Compound & Space group & Functional & Plasma frequency ωp [eV] & rms Fermi velocity ⟨v_F²⟩^(1/2) [×10⁵ m/s] & Figure of merit ρ0λ [×10⁻¹⁶ Ω m²] & Smallest principal plasma frequency [eV] & Maximum plasma frequency [eV] & ρ × λ (best axis) [×10⁻¹⁶ Ω m²] \\
\hline
Fe2Pt8Cu intermetallic & #12 & r2SCAN & 3.54 & 3.20 & 15.3 & 3.29 & 3.70 & 13.8 \\
HfTi5Pt6 intermetallic & #65 & r2SCAN & 5.03 & 5.22 & 10.7 & 4.44 & 5.89 & 8.09 \\